- BaHSI (P63mc, No. 186): r2SCAN+rVV10 formation enthalpy -1.5 eV per atom
- TeBr2 (Cmcm): r2SCAN+D4 net magnetic moment μ 0.0 μB per atom
- Ti4InB4C (R3m, No. 160): DFT (r2SCAN) density 5.45 g/cc, crystal binding energy relative to isolated atoms 6.27 eV per atom, density of states at the Fermi level 0.249 per eV per atom
- TeI (R-3m): optB86b-vdW calculated smallest direct bandgap minus fundamental bandgap of an isolated layer 0.12 eV, monolayer ionization potential 5.97 eV, vacuum potential step across an isolated monolayer 0.00 eV, calculated ΔEg (free-standing 1L − bulk) 0.52 eV, 2D magnetization M2D of a freestanding layer 0 μB per nm²
- Cd2(SO4)S (I-42d, No. 122): DFT (r2SCAN) density 4.10 g/cc, ΔE vs. competing phases 60 meV/atom, crystal binding energy relative to isolated atoms 3.72 eV per atom
- CsLiHf2S5 (Cmcm): r2SCAN+rVV10 formation enthalpy -1.8 eV per atom
- nickel chromate (Cmcm, No. 63): r2SCAN+rVV10 formation enthalpy -1.7 eV per atom
- HfNb4SnC4 (R3m): DFT (r2SCAN) formation enthalpy -0.7 eV per atom
- Tb6MgO6Cl8 (P-3m1, No. 164): r2SCAN+rVV10 (remark: 4f moments left out) net magnetic moment μ 0.0 μB per atom
- K3Pd2AuH7 (Pmmm, No. 47): r2SCAN+rVV10 transport spin polarization (negative if minority spins dominate) 0.0 %, vF (rms) 11.29 10⁵ m/s, lowest plasma frequency ωp along any direction 0.23 eV, product of bulk resistivity and electron mean free path 23.5 10⁻¹⁶ Ω m², resistivity–mean free path product along the most favorable axis 12.7 10⁻¹⁶ Ω m², largest principal plasma frequency 6.95 eV
- TlCrSn2S6 (P-31m, No. 162): r2SCAN+rVV10 atomic volume 27 Å³ per atom
- Ni3Ga2Si (P6/mmm, No. 191): DFT (r2SCAN) atomic volume 13 Å³ per atom
- Ba3ZnO4 (R3m, No. 160): DFT (r2SCAN) formation enthalpy -2.4 eV per atom
- copper tungsten selenide (Pma2, No. 28): r2SCAN+D4 electron band mass 0.93 m₀
- thorium(IV) phosphide (I-43d, No. 220): hybrid DFT (HSE06) formation enthalpy -1.6 eV per atom; vs measured: formation enthalpy = -273 kcal/mol (single crystal, 298 K)
- LiCeNS (P4/nmm): r2SCAN+rVV10 formation enthalpy -1.8 eV per atom
- GeBrCl (Pnma): DFT (r2SCAN) ion-clamped dielectric constant 4.65
- ScCuGe (P4/nmm, No. 129): DFT (r2SCAN) net magnetic moment μ 0.0 μB per atom
- CaZn (Cmcm, No. 63): DFT (PBEsol) phonon-limited resistivity along the most conductive direction at 300 K 12.08 μΩ·cm, resistivity anisotropy ρ_max/ρ_min 2.67, phonon-limited electrical resistivity at 77 K from the Ziman formula 3.60 μΩ·cm, temperature coefficient of resistivity (TCR) due to electron-phonon scattering at 300 K 0.35 % per K, Drude transport lifetime τtr at T = 300 K 10.7 fs, ħω_p (PBEsol) 4.96 eV
- PbHgO2 (R-3m): DFT (r2SCAN) density 8.82 g/cc, crystal binding energy relative to isolated atoms 2.99 eV per atom
- ScMo2AlC2 (P63/mmc, No. 194): anisotropic Eliashberg theory in PBEsol anisotropic Eliashberg Tc 0.6 K
- NaBaV3O9 (P-6c2, No. 188): r2SCAN+rVV10 net magnetic moment μ 0.0 μB per atom
- sodium orthotantalate (C2/m, No. 12): hybrid DFT (HSE06) formation enthalpy -2.3 eV per atom
- Li2HfP2 (P-3m1): r2SCAN+rVV10 net magnetic moment μ 0.0 μB per atom
- LiSbS2 (Fdd2): r2SCAN+rVV10 calculated band-gap energy 0.6 eV
- KNaTl2Cl6 (R3, No. 146): r2SCAN+rVV10 (remark: without LO-TO splitting) highest Γ-point phonon frequency 275 1/cm
- Ba2HgAs2 (Ibam, No. 72): r2SCAN+rVV10 calculated Kane energy parameter of the lowest vertical band-to-band transition 0.01 eV
- K2AgPdCl5 (P4/mmm, No. 123): DFT (r2SCAN) electron band mass 0.52 m₀
- Na2CdSiO4 (Pmn21, No. 31): hybrid DFT (HSE06) calculated minimum direct energy gap 4.00 eV
- PbNbSe2 (P-6m2, No. 187): DFT (r2SCAN) ρ(300 K) 50 μΩ·cm
- cotunnite-type barium bromide chloride: r2SCAN+rVV10 net magnetic moment μ 0.0 μB per atom
- TiV2C (I4/mmm, No. 139): DFT (PBE) atomic volume 12 Å³ per atom